DFT results

According to r2SCAN+rVV10, the ligand transfer F* + HCl → Cl* + HF, which hands Cl to a top Pb atom (originally bonded to 7 F) on (111) surface of β-PbF2 (1.35 nm² surface cell) (remark: this method missed its lab check on barriers; a higher saddle may lie on the way; no saddle was found; other bonds change too) has an overall barrier including desorption (largest rise from any state to a later one) of 0.72 eV. At the HSE06-D3(BJ)//r2SCAN+rVV10 with a ωB97M-V cluster correction level, the reaction Si-H* + AlH3(NMe3) → Si-AlH2(NMe3)* + H2 (ligand exchange on a hydrogen-ended surface) on Si(100)-2×1 fully terminated by H–Si–Si–H dimers (1.18 nm² supercell) (remark: not checked against measurements; includes a rearrangement after desorption) shows an overall energy barrier including desorption (largest rise from any state to a subsequent one) of 1.50 eV. At the RPBE//r2SCAN+rVV10 level, the ligand transfer F* + HCl → Cl* + HF, which hands Cl to a top La atom (originally bonded to 9 F) on LaF3(0001) (1.33 nm² cell) (remark: r2SCAN+rVV10 missed its lab check on barriers; a more strongly bound state lies off this path) shows an overall barrier including desorption (largest rise from any state to a later one) of 0.26 eV. At the HSE06-D3(BJ)//r2SCAN+rVV10 level, the reaction O-H* + O-SiCl3* → (O)2SiCl2* + HCl (later ligand exchange; following O-H* + SiCl4 → O-SiCl3* + HCl; the grafted Si is bonded to two O of the surface) on hydroxylated monoclinic HfO2(-111), with 2.3 terminal OH and 2.3 bridging OH per nm² (1.31 nm² cell) (remark: r2SCAN+rVV10 missed its lab check on barriers; other bonds change too; the forward barrier counts from a state in which a bond has already changed; the path ends above the lowest product, and the step's own rise may be far lower; the saddle may be that of another motion) shows an overall energy barrier including desorption (largest rise from any state to a subsequent one) of 1.67 eV. At the BEEF-vdW on rescaled rev-vdW-DF2 geometries level, H out-diffusion at the Ru(10-11) surface (H overlayer of areal density 10.6 nm⁻² (7 atoms per cell), most weakly held atom rising from its optimal site 2.15 to 4.3 Å beneath the surface to its optimal site no more than 2.15 Å beneath it, remainder left adsorbed) (remark: not checked against measurements) shows an energy barrier for the entire pathway, neglecting zero-point vibrational energy of 0.79 eV. According to HSE06-D3(BJ)//r2SCAN+rVV10, the etch step *OH + *OH → *O + H2O(g) (H2O forming from OH and a neighbouring OH; once the site has reacted with 2 HF) on bare wurtzite ZnO(10-10) (1.34 nm² cell) (remark: not checked against measurements; a better way to the gas may need less; a higher saddle may lie on the way; includes a rearrangement after desorption; the initial surface may have a lower form) has an overall energy barrier (largest increase from any state to a subsequent one, including desorption) of 2.23 eV. According to r2SCAN+rVV10 on rescaled rev-vdW-DF2 geometries, outward diffusion of nitrogen at the ferromagnetic Co(0001) surface (10.5 N/nm² adlayer (5 per cell), initial state: weakest-bound atom at its most stable site up to 2.15 Å deep, final state: at its most stable surface site, others adsorbed throughout) (remark: not checked against measurements; metastable, as a structure with another adatom moved lies lower; a lower route may have been missed) has an energy barrier for the entire pathway, neglecting zero-point vibrational energy of 1.29 eV. At the RPBE//r2SCAN+rVV10 level, the ligand transfer F* + AlCl(CH3)2 → CH3* + AlFCl(CH3), which hands CH3 to a top Zn atom (originally bonded to 5 F) on ZnF2(110) (1.65 nm² cell) (remark: r2SCAN+rVV10 missed its lab check on barriers; a higher saddle may lie on the way; a more strongly bound state lies off this path) shows an overall barrier including desorption (largest rise from any state to a later one) of 0.66 eV. At the rev-vdW-DF2 level, upward diffusion of subsurface nitrogen at the Co/Si-terminated (100) facet of CoSi (1.3 N atoms/nm², from the most stable subsurface site within 2.15 Å of the surface to the most stable surface site) (remark: not checked against measurements) shows an energy barrier for the entire pathway, neglecting zero-point vibrational energy of 0.64 eV, a shift in activation energy due to zero-point vibrations of -0.03 eV and a pre-exp. factor (300 °C) of 8.5e+12 s⁻¹. At the HSE06-D3(BJ)//r2SCAN+rVV10 level, the reaction O-H* + (O)2MoF4* → (O)3MoF3* + HF (later ligand exchange; following O-H* + MoF6 → O-MoF5* + HF and then O-H* + O-MoF5* → (O)2MoF4* + HF; the grafted Mo is bonded to two O and one OH of the surface) on hydroxylated α-Al2O3 substrate, (0001) face, bridging OH site density 15.3 nm⁻² (1.37 nm² surface cell) (remark: r2SCAN+rVV10 missed its lab check on barriers; the path ends above the lowest product, and the step's own rise may be far lower) shows an overall energy barrier including desorption (largest rise from any state to a later one) of 0.82 eV. At the BEEF-vdW on rescaled rev-vdW-DF2 geometries level, outward B diffusion at the Si/Ti-terminated (131) facet of C54-TiSi2 (axes a < b < c, 1.4 B atoms/nm², from its most stable site 2.15 to 4.3 Å deep to that up to 2.15 Å deep) (remark: not checked against measurements; the saddle leads to a state with a displaced host atom) shows an energy barrier for the entire pathway, neglecting zero-point vibrational energy of 0.60 eV. According to r2SCAN+rVV10, the reaction O-H* + MgCp2 → O-Mg(C5H5)* + CpH (first ligand exchange) on anatase TiO2(001) ALD starting surface with 4.7 terminal hydroxyls (OH) per nm² (1.28 nm² surface cell) (remark: this method missed its lab check on barriers; the path ends above the lowest product, and the step's own rise may be far lower) has an overall energy barrier including desorption (largest rise from any state to a later one) of 0.48 eV.